Simulation summary

r²SCAN gives a complex of hafnium incorporated on the aluminum sublattice and scandium incorporated on the aluminum sublattice in wurtzite aluminum nitride (space group P63mc) (most stable configuration of each charge state) (remark: not checked against measurements) an algebraically smallest eigenvalue of P_ij, the elastic dipole tensor, in the -1 charge state with E_F at the valence-band edge (positive if the crystal expands) of 7.1 eV, an elastic dipole P_mid (intermediate eigenvalue, positive for outward expansion of the crystal), charge -1, E_F = VBM of 31.2 eV and a P_max(q = -1, E_F = E_VBM), largest eigenvalue of the elastic dipole tensor (positive = expansion) of 31.5 eV.
HSE06-D3(BJ)//r2SCAN+rVV10 predicts that the etch step (*N)2(*NH)Si(CH3) + HF(g) + H2O(g) → (*N)2SiF(CH3)···*NH2 + H2O(g) (HF adding across the Si-N back bond (to *NH), with H2O as the proton's relay) on β-Si3N4(0001) with 6.0 × 10¹⁴ NH2/cm² and 6.0 × 10¹⁴ NH/cm² (1.50 nm² supercell) (remark: not checked against measurements) has a relative energy of the separated products (separated reactants = 0) of 0.71 eV, a reaction energy from separated reactants to separated products at the most favorable site found of 0.56 eV and a ΔE (separated reactants → adsorbed products) of 0.03 eV.